Computed values

| formula | system | functional | remark | enthalpy at 298 K relative to the separated reactants [kJ/mol] |
|---|---|---|---|---|
| reactant-side complex (gas-phase protolysis, Ir(CH2CHCH2)(CO)3 + HCOOH → Ir(HCOO)(CO)3 + CH3CHCH2) | calculated as a singlet | PW6B95-D3(BJ)//ωB97X-D3(BJ) | not checked against measurements | -22.0 |